Task: estimate the r²SCAN result for Ca2Ir (space group #64).
Answer: net moment 0.00 μB/atom